DFT results

HfF4 adsorbed on hydroxylated α-Al2O3(0001) with 15.3 × 10¹⁴ bridging OH per cm², coverage 0.73 × 10¹⁴ cm⁻², molecular state by ωB97M-V//r²SCAN+rVV10 (remark: not checked against measurements) -> adsorption energy (negative if bound) -2.46 eV
gaseous MoCp(OMe), name: (cyclopentadienyl)(methoxo)molybdenum by binary-encounter-Bethe (BEB) theory on Hartree-Fock orbitals with an ωB97M-V threshold (remark: not checked against measurements; Hartree-Fock's electronic state may differ from DFT's) -> electron-impact ionization rate constant (Maxwellian EEDF, Te = 2 eV) 1.4e-15 m³/s, electron-impact ionization rate constant (Maxwellian EEDF, Te = 3 eV) 7.4e-15 m³/s, electron-impact ionization rate constant (Maxwellian EEDF, Te = 5 eV) 3.6e-14 m³/s, electron-impact ionization rate constant (Maxwellian EEDF, Te = 10 eV) 1.6e-13 m³/s
gaseous SbH2Et⁺, doublet, cation of: ethyldihydridoantimony by ωB97X-D3(BJ) -> Hirshfeld charge on Sb 0.69 e, stockholder (Hirshfeld) charge on each H atom attached solely to the central Sb 0.04 e, Hirshfeld partial charge on the ethyl (Et) ligand 0.23 e, Hirshfeld spin population on the Sb atom 0.74, Hirshfeld spin density on each terminal H of the central Sb atom 0.04, Hirshfeld-integrated spin density on the ethyl moiety 0.17
adsorbate layer of C2H5 on Al3Ta(110) with Al termination, 1.4 nm² surface supercell by rev-vdW-DF2 (remark: not checked against measurements) -> average formation energy per adsorbate at a coverage of 0.7 nm⁻², relative to gas-phase CH4 and H2 1.00 eV, average formation energy per adsorbate at a coverage of 2.2 nm⁻², relative to gas-phase CH4 and H2 1.03 eV, average formation energy per adsorbate at a coverage of 2.9 nm⁻², relative to gas-phase CH4 and H2 1.04 eV, average formation energy per adsorbate at a coverage of 4.3 nm⁻², relative to gas-phase CH4 and H2 1.06 eV, average formation energy per adsorbate at a coverage of 5.0 nm⁻², relative to gas-phase CH4 and H2 1.11 eV, average formation energy per adsorbate at a coverage of 5.7 nm⁻², relative to gas-phase CH4 and H2 1.19 eV
vapor-phase conversion of Ru(CO)3 into Ru(SiH3)2(CO)3 via Si2H6 oxidative addition by PBE0-D3(BJ)//ωB97X-D3(BJ) (remark: the same calculation in ωB97M-V missed its lab check on transition metals' reaction enthalpies) -> ΔH of reaction at 298 K -200.7 kJ mol⁻¹
gas-phase reaction [Zr(NHMe)4]2 → 2 Zr(NHMe)4 by a collision-limit estimate on ωB97M-V//PBE0-D3(BJ) (remark: not checked against measurements) -> maximum possible log10 k∞ at 200 °C, k∞ in s⁻¹ 4.2, maximum possible log10 k∞ at 300 °C, k∞ in s⁻¹ 7.3, maximum possible log10 k∞ at 400 °C, k∞ in s⁻¹ 9.5
w-GaN:Lu with Lu at 8.33% of cation sites, uniform switching path through layered-hexagonal, (0001) film, ε_biax = -1%, one quasirandom Ga44Lu4N48 cell by PBEsol (remark: the same calculation in r2SCAN+rVV10 missed its lab check; real films switch at far lower fields) -> intrinsic switching field from the maximum slope of the energy path, forward 42.5 MV/cm, intrinsic coercive field from max. dE/dP along the path, backward switching 42.6 MV/cm
Pca2₁ ZrO2 with 6.25% Y on cation sites, compensated by vacancies on 1.56% of O sites, film orientation (001), biaxial strain +2%, alloy model: one Zr30Y2O63 SQS, domain state: single, tensor axes: 1 = long axis, 3 = P direction from the fluorite reference by r²SCAN (remark: not checked against measurements) -> elastic tensor component C11 206 GPa, elastic tensor component C22 341 GPa, elastic tensor component C33 338 GPa, elastic tensor component C23 105 GPa, elastic tensor component C13 61 GPa, elastic tensor component C12 59 GPa
the gas-phase reaction LaCp3(C2H4) → LaCp3 + C2H4 by PBE0-D3(BJ) -> closest La···C distance to the leaving ligand in the undissociated reactant 3.212 Å, longest La-C bond length to the leaving ligand in the reactant 3.242 Å, total Wiberg-Mayer bond index to the leaving ligand 0.19, Σq_Bader over the atoms of the leaving ligand, reactant state 0.01 e, electronic dissociation energy to frozen fragments 47 kJ mol⁻¹
amorphous multicomponent oxide with In, Ga and Zn cations in a mole ratio of 2:2:1, In atom (bonded to 6 O; 2.67 Å from the defect) at interstitial H (charge +1; as a hydroxyl; nearest metals Ga at 2.3 Å, Ga at 2.5 Å, Ga at 2.6 Å, In at 2.7 Å and In at 3.5 Å) by r²SCAN (remark: such values missed their lab check, which had only other elements; a learned potential made the glass; includes a lasting rearrangement of the glass) -> ¹¹⁵In quadrupolar coupling constant C_Q -183 MHz, quadrupole asymmetry parameter η 0.62
interstitial H in amorphous InGaZnO4 of low density (5.24 g/cm³), charge -1, as a hydroxyl whose O is bonded to Ga at 1.96 Å, Zn at 1.98 Å, with the next O 2.41 Å from H by r²SCAN (remark: a learned potential made the glass; this method's wavenumbers just missed their lab check) -> harmonic O-H stretching frequency 3703 cm⁻¹, O–H distance 0.968 Å, Bader net charge on hydrogen 0.59 e
the reaction CH* → C* + H* on Hf/N-terminated HfN(100) by harmonic transition-state theory on rev-vdW-DF2 (remark: this method missed its lab check on barriers; the program warned about an electronic state) -> log10(kf/s⁻¹) at 200 °C 1.9, log10(kf/s⁻¹) at 300 °C 3.9, log10(kf/s⁻¹) at 400 °C 5.4, log10 of the reverse rate coefficient in s⁻¹ per surface site at 300 °C, for unit coverages of the reacting species 4.1
H-covered Si(001)-2×1, reaction GeH4(g) + H* → GeH3* + H2(g) (exchange with a surface group; the molecule's Ge atom gives one of its own H atoms to the leaving group, and takes the surface's) at a surface Si atom, 2.36 nm² cell by r²SCAN+rVV10 (remark: not checked against measurements) -> ΔE_ads before reaction (negative if bound) -0.19 eV, energy of the separated products relative to the separated reactants -0.30 eV, reaction energy from separated reactants to adsorbed products, before desorption -0.32 eV, desorption energy of the gaseous product 0.02 eV
molybdenite (MoS2) [P63/mmc, hexagonal], oxygen–tantalum complex (O_S–Ta_Mo), 2H polytype, at the measured lattice, charge -1, Cs symmetry, local vibrational mode: the highest of 3 by r²SCAN -> isotopic shift in harmonic frequency when the defect's ¹⁶O is replaced by ¹⁸O -26.5 cm⁻¹
gas-phase dissociation MoCl3(NCMe)⁻ → MoCl3⁻ + MeCN, NCMe: acetonitrile by ωB97M-V//ωB97X-D3(BJ) (remark: not checked against measurements) -> energy change on dissociation at 0 K 0.55 eV
gaseous ZrF4(AsH3)⁺, doublet, in loosely held pieces, cation of: (arsine)tetrafluorozirconium by ωB97X-D3(BJ) -> ZPE 0.873 eV
anatase polymorph of TiO2 with 1 O-site vacancy and substitution of 1 Ti by Mg per 12 formula units, lowest-energy configuration in the search, zero-stress geometry, symmetry P1, a ≤ b along the parent anatase axes, single-domain crystal at constant strain, 0 K by LDA (remark: the same calculation in r2SCAN+rVV10 missed its lab check) -> average static permittivity ⟨εs⟩ 32.6, static dielectric constant ε0 in the a direction 38.5, zero-frequency dielectric constant for E ∥ b 36.9, static k value in the c direction 22.4
Ru [P63/mmc, hexagonal], free-standing (10-10) slab, 3.05 nm thick,, atomic layers: 26, termination: Ru (both surfaces), as-cut outer layer spacing: 0.78 Å by RPBE on rescaled r²SCAN geometries (remark: this method missed its lab check on elements' work functions) -> work function 4.60 eV
initially bare α-quartz SiO2(0001), closed by siloxane bridges, after adsorbing 7.0 HCl per nm², 1.44 nm² cell by r²SCAN+rVV10 (remark: a rebuilt layer, which a real surface needn't reach) -> average Bader charge, before surface modification, on surface Si atoms that receive 1 added Cl 3.35 e, q_Si from Bader analysis, averaged over surface Si with 1 bonded added Cl, after modification 3.29 e, mean Si–O back-bond length before modification, for back bonds that stay intact, surface Si bonded to 1 of the added Cl 1.606 Å, average backbond length to O after the modification for surface Si bound to 1 of the added Cl (intact backbonds only) 1.608 Å
amorphous Al2O3 film on amorphous InGaZn4O7, O atom (bonded to 3 Al at 1.79 to 1.87 Å; 2.1 Å from the defect's centre; 2.0 Å into the amorphous Al2O3 from the interface) at an O vacancy with added 2 H (charge +2; 1.2 Å into the amorphous Al2O3 from the interface) in a stack by r²SCAN ΔSCF on HSE06 geometries (remark: atoms' shifts narrowly missed their lab check; one small model of the interface; includes a wider rearrangement of the stack; includes this model's interface dipole) -> O 1s XPS peak shift toward higher binding energy from the average position inside the amorphous InGaZn4O7 before the defect is introduced 0.91 eV
B19 MoRh [Pmma] by RPBE (remark: not checked against measurements; the lattice has imaginary phonons at 295 K in one or more functionals) -> total Fermi surface area, summed over both spins 46.9 Å⁻², ⟨vF⟩ 5.89 ×10⁵ m/s, N(EF) 0.794 states/(eV atom)
amorphous multicomponent oxide with In, Ga and Zn cations in a mole ratio of 4:2:3, O atom (neighbours Ga at 1.92 Å (which has 4 O), Zn at 1.96 Å (3 O), Zn at 2.00 Å (4 O), Zn at 2.13 Å (4 O); 2.62 Å from the defect) at an O vacancy holding one H (charge +1; as H on metal; the missing O was bonded to 2 In and 2 Zn; nearest metals In at 2.0 Å, Zn at 2.2 Å, In at 2.3 Å, Zn at 2.6 Å and In at 3.4 Å) by r²SCAN ΔSCF (remark: not checked against measurements; a learned potential made the glass; without the cell's charged background, about 0.2 eV higher per unit of positive charge) -> oxygen 1s core-level binding energy minus its mean value in the film without defects 0.53 eV
zinc-blende GaSb [F-43m], Na on Ga's site by r²SCAN+rVV10 -> QTAIM charge of the Na atom with the defect in the -2 charge state 0.80 e
pristine Rh(111), Cl atom (bonded to 3 Rh of the surface) of the adsorbed product of the step MoO2Cl2 → MoO2Cl* + Cl*, coverage 1.01 × 10¹⁴ cm⁻² by r²SCAN ΔSCF on r²SCAN+rVV10 geometries (remark: not checked against measurements; the product may have lower forms) -> Cl 2p3/2 BE shift (after adding the work function of the surface without adsorbates, reference: Cl attached to Mo in MoO2Cl2 vapor) -2.90 eV, initial-state contribution to the chlorine 2p3/2 chemical shift from chlorine bonded to molybdenum in MoO2Cl2 vapour, corrected by adding the adsorbate-free substrate's work function 0.26 eV, final-state term of ΔBE(Cl 2p3/2) vs. Cl bonded to Mo in gas-phase MoO2Cl2, after adding the work function Φ of the adsorbate-free surface -3.16 eV
wurtzite AlN [P63mc, hexagonal], aluminum on the nitrogen site (Al_N), charge +3, spin 1/2, about C1 symmetry, nucleus: Al with 2 N at 2.00 to 2.08 Å and 4 Al at 2.31 to 2.61 Å, part of the defect and with the most spin by DD-PBE0 on HSE06 geometries (remark: this charge is never the stable one; the isotropic part lacks core polarization) -> ²⁷Al isotropic hyperfine coupling constant 135 MHz, b(²⁷Al) = (A∥ − A_iso)/2 54.4 MHz
dissociative electron capture by gaseous SiHClBrI to give SiHBrI + Cl⁻ by r²SCAN-D4//ωB97X-D3(BJ) (remark: not checked against measurements) -> thermochemical threshold Eth(0 K) 0.84 eV
freestanding HfO2 membrane with (100) faces and 4 cation layers, derived from the cubic Fm-3m polymorph, zero adsorbate coverage by r²SCAN+rVV10 (remark: not checked against measurements; the film left that phase as it relaxed, and what it became depends on the search) -> surface excess energy per unit area relative to the parent crystal, averaged over both sides 1.486 J/m², E_rel (reference: bulk monoclinic P21/c) 792.0 meV per cation, absolute difference in E_vac between the top and bottom surfaces 0.00 eV
an isolated pair of neutral B and Br atoms, lowest electronic state found, head-on collision, by centre-of-mass energy by scalar-relativistic r²SCAN (remark: not checked against measurements) -> r_min at 1000 eV 0.3587 Å, r_min at 3000 eV 0.2143 Å
bare, unpassivated (110) NiAl, F atom (bonded to Al of the surface) of reacted NF3 (split into N (on Al and Ni) and 3 × F (on Al)), coverage 1.08 × 10¹⁴ cm⁻² by RPBE ΔSCF on r²SCAN+rVV10 geometries (remark: its lab check passed, but had no case like this; other products may be lower) -> binding energy of the F 1s photoemission line (zero at the Fermi level, calibrated using one measured line) 683.50 eV
diamond (C), cadmium at a substitutional site (Cd_C), defect density 1e20 cm-3, +1 charge state, 3 unpaired spins, electron-phonon scattering not included by PBEsol (partly with r²SCAN force constants) + T-matrix and Boltzmann transport (remark: the same calculation in r2SCAN missed its lab check on dopants that give free carriers; leaves out scattering by the defect's spin or reorientation; from a small supercell, whose images affect the defect strongly) -> κph at room temperature for a 20 nm phonon-boundary scattering length 63.2 W m-1 K-1, κph at room temperature for a 100 nm phonon-boundary scattering length 170 W m-1 K-1, κph at room temperature for a 1000 nm phonon-boundary scattering length 319 W m-1 K-1
gas-phase reaction Mo(iPr-amd)3 → Mo(iPr-amd)2 + iPr-amd, iPr-amd: N,N'-diisopropylacetamidinato by PBE0-D3(BJ) (remark: not checked against measurements) -> BDE_298 359.6 kJ mol⁻¹, reaction entropy at a temperature of 298 K and a pressure of 1 bar 249 J/(mol K)
Pca2₁ HfO2 with 3.12% Sr on cation sites, compensated by vacancies on 1.56% of O sites, (111) thin film, in-plane biaxial strain -2%, one Hf31SrO63 quasirandom supercell, homogeneous ferroelectric switching with the path passing through the tetragonal polymorph by LDA (remark: not checked against measurements; the tetragonal structure is distorted) -> polarisation switching barrier 60.1 meV per formula unit, energy offset of the reversed-polarization state from the starting state, without dopant migration 39.4 meV per formula unit, ferroelectric polarization Ps along c, half of the total reversal 2P_s 55.6 μC/cm2